With transition-state theory on HSE06-D3(BJ)//r2SCAN+rVV10, we obtain for RuO4 adsorbed on a full inhibitor layer of (dimethylamino)trimethylsilane (bound by SiMe3(NMe2) + H* → SiC3H9* + C2H7N; 0.7 per nm²) on methylated amorphous SiO2 (a model of SiOCH), with 2.8 Si-CH3 and 1.4 OH per nm² (1.45 nm² cell, gas at 10 Pa) (remark: not checked against measurements; one patch of a glass that a learned potential made; the slab may have a lower form; with estimated vibrations) a log10 of the equilibrium fractional coverage by the intact molecule, ignoring reactions (250 °C) of -5.6.